compound & system & method & remark & result \\
\hline
reaction Al(N(CH3)2)2(hfac)* → Al(N(CH3)2)(hfac)* + N(CH3)2* on Al/Cu-terminated η2-CuAl(001) (axes b < c < a) & hfac: hexafluoroacetylacetonate & rev-vdW-DF2 & this method missed its lab check & E$_{a}$ from the adsorbed reactant 0.60 eV; apparent activation energy relative to the gas-phase reactant -3.18 eV \\
the reaction Ti(CH3)Cl3* → Ti(CH3)Cl2* + Cl* on Si-terminated C54-TiSi2(111) precovered with 17.6 Ti per nm² & 1.36 nm² cell & optB88-vdW//rev-vdW-DF2 & the same calculation in rev-vdW-DF2 missed its lab check on clean surfaces' barriers; the program warned about an electronic state; it may split as it lands & E$_{a}$ from the adsorbed reactant 0.18 eV \\
the reaction (CH3)3CNH2* → CH3C(CH2)(CH3)NH2* + H* on Mo(110) precovered with 10.7 NH per nm² & 1.12 nm² cell & RPBE//rev-vdW-DF2 & the reactant is unbound in this method, so this means little & E$_{a}$ from the adsorbed reactant 1.70 eV \\
the reaction HfH(Cp)* → Hf(Cp)* + H* on Hf/N-terminated HfN(100) & - & RPBE//rev-vdW-DF2 & - & E$_{a}$ from the adsorbed reactant 0.88 eV \\
reaction H$_{2}$* → 2 H* on Cl-precovered (8.9 nm⁻²), Si-terminated Mo$_{3}$Si(110) & 1.35 nm² surface supercell & rev-vdW-DF2 & this method missed its lab check on clean surfaces' barriers; the saddle has no imaginary mode on a rigid slab; the saddle is mainly another motion than the bond's breaking & E$_{a}$ from the adsorbed reactant 0.51 eV; activation barrier for the back reaction starting from separately adsorbed products 0.93 eV; apparent activation energy relative to the gas-phase reactant 0.46 eV \\
the reaction cyclo[CH2CH2CH2CH2CH2]* → cyclo[CH2CH2CH2CH2CH]* + H* on Co/Si-terminated CoSi2(110) & - & optB88-vdW//rev-vdW-DF2 & the same calculation in rev-vdW-DF2 missed its lab check & E$_{a}$ from the adsorbed reactant 1.04 eV; apparent activation energy relative to the gas-phase reactant 0.44 eV \\
reaction Ru(cymene)(tmm)* → Ru(cyclo[C(C(CH3)2)CHCHC(CH3)CHCH])(tmm)* + H* on Ru(0001) precovered with 7.5 O per nm² & 1.59 nm² cell, cymene: p-cymene, tmm: trimethylenemethane & r2SCAN+rVV10//rev-vdW-DF2 & the same calculation in rev-vdW-DF2 missed its lab check on clean surfaces' barriers; the barrier may be too high, as the path starts above the reactants' lowest state & E$_{a}$ from the adsorbed reactant 1.19 eV; change in transition-state energy from the clean surface, with both energies relative to the gas 1.37 eV \\
the reaction TaF5* → TaF4* + F* on Si-terminated TaSi2(10-12) precovered with 6.5 CH3 per nm² & 1.53 nm² cell & RPBE//rev-vdW-DF2 & the surface itself rearranges; the layer rearranges into a higher form than its reference, and a lower one may exist; getting through the layer probably has a higher barrier; the reactant is unbound in this method, so this means little & E$_{a}$ from the adsorbed reactant 1.41 eV \\
the reaction SiH2Cl2* → SiHCl2* + H* on Ni-terminated δ-Ni2Si(100) (axes b < a < c) precovered with 13.4 Si per nm² & 1.05 nm² cell & RPBE//rev-vdW-DF2 & the surface itself rearranges; the reactant is unbound in this method, so this means little & E$_{a}$ from the adsorbed reactant 0.67 eV \\
the reaction Co(CO)3(NO)* → Co(CO)2(NO)* + CO* on Al/Co-terminated CoAl(110) precovered with 3.3 C2H5 per nm² & 0.91 nm² cell & r2SCAN+rVV10//rev-vdW-DF2 & the same calculation in rev-vdW-DF2 missed its lab check on clean surfaces' barriers; the energy of spin polarization is rev-vdW-DF2's; the saddle has no imaginary mode on a rigid slab; the slab's lower magnetic state isn't used; further bonds break past the saddle & E$_{a}$ from the adsorbed reactant 0.27 eV \\
decomposition of adsorbed Al(acac) to adsorbed Al and adsorbed acac on the (111) surface of platinum & acac: acetylacetonate & optB88-vdW//rev-vdW-DF2 & the same calculation in rev-vdW-DF2 missed its lab check & E$_{a}$ from the adsorbed reactant 2.50 eV \\
decomposition of HCOOH* into HCOO* and H* over Rh(211) with MeCp preadsorbed at 1.7 × 10¹⁴ cm⁻² & 1.78 nm² surface supercell & rev-vdW-DF2 & this method missed its lab check on clean surfaces' barriers; the layer has a lower arrangement that the search missed & E$_{a}$ from the adsorbed reactant 0.24 eV; activation barrier for the back reaction starting from separately adsorbed products 1.23 eV \\
SiH$_{2}$I$_{2}$(ads) → SiH$_{2}$I(ads) + I(ads) on NbSi$_{2}$(10$\bar{1}$2) (Si termination, F precoverage 16.3 nm⁻²) & 1.53 nm² surface supercell & RPBE//rev-vdW-DF2 & the surface itself rearranges; it may split as it lands; the layer has a lower arrangement that the search missed; the layer rearranges into a higher form than its reference, and a lower one may exist; may include a further rebuilding of the surface; only an estimate, as no saddle converged; the reactant is unbound in this method, so this means little & E$_{a}$ from the adsorbed reactant 2.86 eV \\
CH$_{3}$N(CH$_{3}$)CH$_{2}$CHN(CH$_{3}$)CH$_{3}$* → CH$_{3}$N(CH$_{3}$)CHCH$_{2}$* + N(CH$_{3}$)$_{2}$* on Al-terminated NiAl(100) & - & optB88-vdW//rev-vdW-DF2 & the same calculation in rev-vdW-DF2 missed its lab check & E$_{a}$ from the adsorbed reactant 0.72 eV \\
AlBrI$_{3}$* → AlI$_{3}$* + Br* on D0₂₃-ZrAl$_{3}$(110), Al-terminated & - & rev-vdW-DF2 & this method missed its lab check; only an estimate, as no saddle converged; further bonds break past the saddle & E$_{a}$ from the adsorbed reactant 0.56 eV \\
the reaction Al(CH3CH(CH2)CH3)2Cl* → Al(CH3CH(CH2)CH3)2* + Cl* on Al/Cu-terminated θ-CuAl2(101) & - & RPBE//rev-vdW-DF2 & - & E$_{a}$ from the adsorbed reactant 0.03 eV; apparent activation energy relative to the gas-phase reactant -0.19 eV \\
elementary step SiH$_{3}$CH$_{3}$* + * → SiH$_{2}$CH$_{3}$* + H* on Mo$_{5}$Si$_{3}$(110) with Si termination & - & optB88-vdW//rev-vdW-DF2 & the same calculation in rev-vdW-DF2 missed its lab check; the barrier may be too low, as DFT didn't follow the whole path; it probably has a faster way to split & E$_{a}$ from the adsorbed reactant 0.02 eV; apparent activation energy relative to the gas-phase reactant -1.12 eV \\
Al(Me-amd)Cl* → AlCl* + Me-amd* on the Al/Ru-terminated RuAl(110) surface & Me-amd: N,N'-dimethylacetamidinate & r2SCAN+rVV10//rev-vdW-DF2 & the same calculation in rev-vdW-DF2 missed its lab check; the slab's lower magnetic state isn't used; the top lies below the separated reactants or products & E$_{a}$ from the adsorbed reactant 0.06 eV \\
reaction H2* → 2 H* on Al-terminated Al3Ta(110) precovered with 3.6 N(CH3)2 per nm² & 1.4 nm² surface supercell & rev-vdW-DF2 & this method missed its lab check on clean surfaces' barriers; the saddle is mainly another motion than the bond's breaking & E$_{a}$ from the adsorbed reactant 0.90 eV; activation barrier for the back reaction starting from separately adsorbed products 1.47 eV; apparent activation energy relative to the gas-phase reactant 0.83 eV \\
reaction TaH(NH2)Cp2* → Ta(NH2)Cp2* + H* on N-terminated ε-TaN(10-11) & - & RPBE//rev-vdW-DF2 & an adsorbate's ring lies on the surface, and has nearly left its metal & E$_{a}$ from the adsorbed reactant 0.27 eV \\
dissociation step *CHCHC → *CHC + *CH on O/Ir(211) with 5.5 O atoms per nm² already on the surface & 1.09 nm² surface supercell & optB88-vdW//rev-vdW-DF2 & the same calculation in rev-vdW-DF2 missed its lab check on clean surfaces' barriers & E$_{a}$ from the adsorbed reactant 1.49 eV; activation barrier for the back reaction starting from separately adsorbed products 1.72 eV; change in transition-state energy from the clean surface, with both energies relative to the gas 0.79 eV \\
transfer of one hydrogen atom from SiH$_{2}$I$_{2}$* to the surface, leaving SiHI$_{2}$*, on Cl-modified CoSi(100) (Co/Si-terminated, 8.5 preadsorbed Cl/nm²) & 1.17 nm² surface supercell & RPBE//rev-vdW-DF2 & the surface itself rearranges; it may split as it lands; the layer rearranges into a higher form than its reference, and a lower one may exist; the reactant is unbound in this method, so this means little & E$_{a}$ from the adsorbed reactant 3.16 eV \\
reaction Al(C2H5)3* → Al(C2H5)2* + C2H5* on Al-terminated γ-TiAl(110) precovered with 8.8 Cl per nm² & 1.37 nm² surface supercell & RPBE//rev-vdW-DF2 & the surface itself rearranges; the layer rearranges into a lower form than its reference; an adsorbed state may be short-lived; counts from the reactant's rearranged layer; the top may be too high, as its layer is in a higher form than the reactant's; the search may have missed a lower arrangement of the layer; may include a further rebuilding of the surface; the layer is metastable; the reactant is unbound in this method, so this means little & E$_{a}$ from the adsorbed reactant 0.53 eV \\
the reaction CH3C* → CH3* + C* on Al-terminated Ni2Al3(10-11) & - & r2SCAN+rVV10//rev-vdW-DF2 & the same calculation in rev-vdW-DF2 missed its lab check & E$_{a}$ from the adsorbed reactant 1.78 eV \\